At the rigid-ion Morse (force field) level, olivine Mg2SiO4 (+0.8% uniaxial strain along [100]) shows an E_strained − E_unstrained of 0.295 meV per atom and a tension-positive uniaxial stress of 1.099 GPa.